Calculated properties

formula & space group & functional & result \\
\hline
YNi3ZnAl & P2/m & r²SCAN & plasma frequency 4.77 eV; square root of the mean-square Fermi velocity 4.76 ×10⁵ m/s; ρλ 11.2 ×10⁻¹⁶ Ω m²; ω$_{p}$,min 4.32 eV; ħω_p (max) 5.33 eV; electrical resistivity times electron mean free path (ρ·λ) for transport along the best axis 8.57 ×10⁻¹⁶ Ω m² \\
Sr5YZn6 & Cmmm & r²SCAN & 11 component of the elastic stiffness tensor in Voigt notation 64.3 GPa; 12 component of the elastic stiffness tensor in Voigt notation 13.7 GPa; 13 component of the elastic stiffness tensor in Voigt notation 20.6 GPa; 22 component of the elastic stiffness tensor in Voigt notation 59.8 GPa; 23 component of the elastic stiffness tensor in Voigt notation 19.2 GPa; 33 component of the elastic stiffness tensor in Voigt notation 59.3 GPa \\